Q: What does RPBE on rescaled rev-vdW-DF2 geometries give for subsurface interstitial O under the Al-terminated RuAl(100) surface (the most weakly bound atom of an adsorbed layer of 5.6 O atoms/nm² (4 per cell), with the others left on the surface, most stable site 2.15 to 4.3 Å deep) (remark: the same calculation in rev-vdW-DF2 missed its lab check on pure metals)?
A: The energy with respect to surface-adsorbed O is 2.74 eV.